First-principles data

diamond cubic Si (space group Fd-3m), C on Si's site next to N on Si's site, charge -1, C3v symmetry, local vibrational mode: the highest of 2, 2-fold degenerate
functional: r2SCAN meta-GGA
harmonic frequency ω: 785 cm^-1
ω_harm (64-site cell, 1 k-point): 784 cm^-1
harmonic frequency with ¹³C substituted for ¹²C at the defect C atom: 761 cm^-1

bare (0001) facet of β-phase Si₃N₄, band of the umbrella of CH3 bonded to C (mixed with the wag of CH2 bonded to C and N; 6 modes per cell) at the reacting site after the step Hf(NEtMe)4 → Hf(NEtMe)3* + NEtMe*, 1.5 nm² supercell
functional: r2SCAN+rVV10
remark: such values missed their lab check in r2SCAN+rVV10; the product may have lower forms
intensity-weighted average harmonic wavenumber: 1377 cm^-1

quartz (SiO₂) (space group No. 154), Zr_Si–C_O, charge +2, C1 symmetry, local vibrational mode: the only one, mainly a stretch of O-C
functional: HSE06 at r2SCAN's lattice
remark: its lab check passed, but had no case like this
harmonic frequency ω: 1610 cm^-1

baddeleyite-type HfO₂, Ca_Hf–C_O, charge +2, at a 3-fold site of O, C1 symmetry, local vibrational mode: the highest of 2, mainly a stretch of O-C
functional: HSE06 at r2SCAN's lattice
remark: its lab check passed, but had no case like this
harmonic frequency ω: 1371 cm^-1

hydroxylated α-Al₂O₃(0001) surface with 15.3 bridging OH groups per nm², band of the symmetric C-H stretch of CH3 bonded to Si (3 modes per cell) at the reacting site after the step O-H* + SiMe3(NMe2) → O-SiMe3* + HNMe2, 1.4 nm² supercell
functional: rev-vdW-DF2
remark: such values missed their lab check in r2SCAN+rVV10; the product may have lower forms
intensity-weighted average harmonic wavenumber: 2921 cm^-1